{"formula": "ScSbSe2Te", "sg": "R3m, #160", "case": "sheet, 2-layer-thick film", "xc": "PBE+D3(BJ)", "remark": "doubtful", "valence band maximum below the vacuum level [eV]": 4.25}
{"formula": "Hf3Zr3N6SO2", "sg": "Cm", "xc": "r2SCAN", "remark": "doubtful", "conduction-band effective mass [m_0]": 1.50}
{"formula": "HfReSi", "sg": "P-62m", "xc": "PBEsol", "density of states within about 0.2 eV of the Fermi energy [states/eV per atom]": 0.262}
{"formula": "Al6PSb5", "sg": "Pm, #6", "xc": "PET-OMat-S (machine-learned potential)", "bulk modulus K [GPa]": 52}
{"formula": "BiSb3Se4Te2", "sg": "Pm", "case": "sheet, 2 layers", "xc": "r2SCAN+D3(BJ)", "conduction-band effective mass [m_0]": 0.14}
{"formula": "TiSi (titanium monosilicide)", "sg": "Cmmm, #65", "case": "(100) surface plane, 3.6-Å-thick slab", "xc": "PBEsol", "vacuum work function [eV]": 3.80}
{"formula": "ordered Sn0.25Si0.75", "sg": "I-42d, #122", "xc": "PBE", "cell volume per atom [Å³ per atom]": 18.6}
{"formula": "(100) Hg3In surface", "sg": "Pmmn, #59", "case": "11.4-Å-thick slab", "xc": "PET-OMAD-S (machine-learned potential)", "E_surf [J m⁻²]": 0.30}